Calculations on GaMe3 adsorbed on bare NiSi(010), in the setting Pnma, whose b is the shortest axis (coverage 0.89 per nm², intact) with rev-vdW-DF2 (remark: may include a relaxation of the slab itself; the thin slab distorts; the surface is metastable, as it has a lower form; at best metastable, as a reacted form is lower in r2SCAN+rVV10) yield a shortest Ga-Ni bond length between adsorbate and surface of 2.52 Å.